DFT results

At the r2SCAN + SOC level, holes in the valence band of KCu3Se2 [C2/m] (remark: The undoped crystal's own electrons and holes change the coefficient by 10 μV/K or more up to 10¹⁹ per cm³ at 600 K and up to 10²⁰ at 900 K, and the second set's often at heavier doping and lower temperature too. Those values, of which some even have their sign reversed, hang on the gap, and on giving electrons and holes the same relaxation time. r2SCAN usually makes a gap too narrow. HSE06 gives these bands a gap of 1.02 eV) shows a maximum S²σ/τ at room temperature of 13 ×10¹⁰ W/(m K² s), a maximum S²σ/τ at 600 K of 32 ×10¹⁰ W/(m K² s) and a maximum S²σ/τ at 900 K of 50 ×10¹⁰ W/(m K² s).
According to HSE06 + SOC, electrons as charge carriers in potassium metaborate (KBO2) [R-3c] has a maximum S²σ/τ at room temperature of 3.3 ×10¹⁰ W/(m K² s), a maximum S²σ/τ at 600 K of 9.1 ×10¹⁰ W/(m K² s) and a maximum S²σ/τ at 900 K of 16 ×10¹⁰ W/(m K² s).
According to r2SCAN + SOC, holes in AgBSe2 [C2/c] has a maximum S²σ/τ at room temperature of 12 ×10¹⁰ W/(m K² s), a maximum S²σ/τ at 600 K of 28 ×10¹⁰ W/(m K² s) and a maximum S²σ/τ at 900 K of 43 ×10¹⁰ W/(m K² s).
At the r2SCAN + SOC level, electrons as charge carriers in Ag2CuPO4 [P1] (remark: The undoped crystal's own electrons and holes change the coefficient by 10 μV/K or more up to 10¹⁸ per cm³ at 600 K and up to 10¹⁹ at 900 K, and the second set's often at heavier doping and lower temperature too. Those values hang on the gap, and on giving electrons and holes the same relaxation time. r2SCAN usually makes a gap too narrow. HSE06 gives these bands a gap of 1.60 eV) shows a maximum S²σ/τ at room temperature of 5.4 ×10¹⁰ W/(m K² s), a maximum S²σ/τ at 600 K of 14 ×10¹⁰ W/(m K² s) and a maximum S²σ/τ at 900 K of 24 ×10¹⁰ W/(m K² s).
According to r2SCAN + SOC, holes in the valence band of Ag3Bi3TiS8 [R-3m] (remark: The undoped crystal's own electrons and holes change the coefficient by 10 μV/K or more up to 10¹⁸ per cm³ at 600 K and up to 10¹⁹ at 900 K, and the second set's often at heavier doping and lower temperature too. Those values hang on the gap, and on giving electrons and holes the same relaxation time. r2SCAN usually makes a gap too narrow. HSE06 gives these bands a gap of 0.89 eV) has a maximum S²σ/τ at room temperature of 11 ×10¹⁰ W/(m K² s), a maximum S²σ/τ at 600 K of 29 ×10¹⁰ W/(m K² s) and a maximum S²σ/τ at 900 K of 49 ×10¹⁰ W/(m K² s).
At the r2SCAN + SOC level, electrons as charge carriers in CaCuScTe2Se [Cmcm] (remark: The undoped crystal's own electrons and holes change the coefficient by 10 μV/K or more up to 10¹⁸ per cm³ at 600 K and up to 10¹⁹ at 900 K, and the second set's often at heavier doping and lower temperature too. Those values, of which some even have their sign reversed, hang on the gap, and on giving electrons and holes the same relaxation time. r2SCAN usually makes a gap too narrow. HSE06 gives these bands a gap of 0.84 eV) shows a maximum S²σ/τ at room temperature of 4.3 ×10¹⁰ W/(m K² s), a maximum S²σ/τ at 600 K of 14 ×10¹⁰ W/(m K² s) and a maximum S²σ/τ at 900 K of 24 ×10¹⁰ W/(m K² s).
According to HSE06 + SOC, holes in SnI2 [C2/m] has a maximum S²σ/τ at room temperature of 7.1 ×10¹⁰ W/(m K² s), a maximum S²σ/τ at 600 K of 16 ×10¹⁰ W/(m K² s) and a maximum S²σ/τ at 900 K of 19 ×10¹⁰ W/(m K² s).
According to HSE06 + SOC, electrons in Cs2NaInF6 [Fm-3m] has a maximum S²σ/τ at room temperature of 3.0 ×10¹⁰ W/(m K² s), a maximum S²σ/τ at 600 K of 8.3 ×10¹⁰ W/(m K² s) and a maximum S²σ/τ at 900 K of 15 ×10¹⁰ W/(m K² s).